Simulation summary

| compound | system | functional | remark | result |
|---|---|---|---|---|
| amorphous InGaZnO₄ surface with 6.9 OH groups per nm² | band of the Ga-O stretch of O bonded to Ga and Si (mixed with the Si-O stretch of O bonded to Ga and Si; 2 modes per cell) at the reacting site after the step O-H* + O-SiH3* → (O)2SiH2* + H2 (earlier: SiH3(NiPr2) binds at O-H and loses NiPr2 as HNiPr2), 1.2 nm² surface cell | r2SCAN+rVV10 | one small patch, and a learned potential made the glass; the product may have lower forms | ⟨d⟩ of the stretching bonds 1.803 Å; k∥ (Cartesian, interatomic, along the bond) 17.1 eV/Å²; relative contribution of the named vibration to the band 73 % |
| α-cristobalite SiO2(101) with 4.9 single silanols per nm² | band of the Si-O stretch of O bonded to Al and Si (mixed with the Al-O stretch of O bonded to Al and Si; one mode per cell) at the reacting site before the step Al-O-H* + HfCl4 → Al-O-HfCl3* + HCl (earlier: AlMe3 monomer binds at O-H and loses Me as CH4, then H2O replaces the grafted group's Me with OH, releasing CH4 (twice)), 1.6 nm² cell | r2SCAN+rVV10 | - | ⟨d⟩ of the stretching bonds 1.589 Å; k∥ (Cartesian, interatomic, along the bond) 32.1 eV/Å²; relative contribution of the named vibration to the band 60 % |
| β-Si3N4(0001) with 6.0 NH2 and 6.0 NH per nm² | band of the symmetric N-H stretch of weakly hydrogen-bonded NH2 bonded to Hf and Si (one mode per cell) at the reacting site before the step N-H* + N-HfCl3* → (N)2HfCl2* + HCl (earlier: HfCl4 binds at N-H and loses Cl as HCl), 1.5 nm² cell | rev-vdW-DF2 | - | ⟨d⟩ of the stretching bonds 1.024 Å |
| hydroxylated monoclinic HfO₂(001) (bridging OH density 7.6 nm⁻²) | band of the O-H stretch of OH bonded to two Hf (2 modes per cell) at the reacting site after the step O-H* + O-HfCl3* → (O)2HfCl2* + HCl (earlier: HfCl4 binds at O-H and loses Cl as HCl; one surface proton had also moved), 1.1 nm² surface cell | DFT (PBEsol) | the product may have lower forms | ⟨d⟩ of the stretching bonds 0.971 Å |
| bare (111)-oriented Au | band of the antisymmetric Si-C stretch of CH3 bonded to Si (mixed with the rock of CH3 bonded to Si; one mode per cell) at the reacting site after the step SiMe3(NMe2) → SiMe3* + NMe2*, 1.2 nm² surface cell | r2SCAN+rVV10 | the real surface's full reconstruction is left out; the product may have lower forms | ⟨d⟩ of the stretching bonds 1.874 Å; k∥ (Cartesian, interatomic, along the bond) 13.9 eV/Å²; relative contribution of the named vibration to the band 50 % |
| hydroxylated α-Al2O3(0001), with 15.3 bridging OH per nm² | band of the antisymmetric Al-O stretch of OH bonded to two Al (one mode per cell) at the reacting site after the step O-H* + O-HfCl3* → (O)2HfCl2* + HCl (earlier: HfCl4 binds at O-H and loses Cl as HCl), 1.4 nm² cell | r2SCAN+rVV10 | the product may have lower forms | ⟨d⟩ of the stretching bonds 1.833 Å; k∥ (Cartesian, interatomic, along the bond) 9.4 eV/Å² |
| bare Mo(110) | band of the antisymmetric C-H stretch of CH3 bonded to Si (2 modes per cell) at the reacting site after the step SiMe3(NMe2) → SiMe3* + NMe2*, 1.1 nm² cell | r2SCAN+rVV10 | the product may have lower forms | ⟨d⟩ of the stretching bonds 1.094 Å; k∥ (Cartesian, interatomic, along the bond) 30.2 eV/Å² |
| ruthenium(0001) carrying a quarter monolayer of oxygen in hcp hollows, (2×2) | band of the symmetric N-C stretch of CH3 bonded to N (one mode per cell) at the reacting site after the step SiMe3(NMe2) → SiMe3* + NMe2*, 1.0 nm² surface cell | r2SCAN+rVV10 | the product may have lower forms | ⟨d⟩ of the stretching bonds 1.465 Å; k∥ (Cartesian, interatomic, along the bond) 18.0 eV/Å² |